Calculated properties

ZrTi3O8 (C222), +3% biaxial strain in the (010) plane, other dimensions held by GFN1-xTB (tight binding) => E_strained − E_unstrained 19.32 meV atom⁻¹, average in-plane stress (tensile positive) 8.744 GPa
ZrNb4C2N3 (R3m), (0001) plane strained biaxially by +1.6%, remaining dimensions unchanged by PET-MAD-S 1.6 (machine-learned potential) => E_strained − E_unstrained 10.26 meV atom⁻¹, average in-plane stress (tensile positive) 9.044 GPa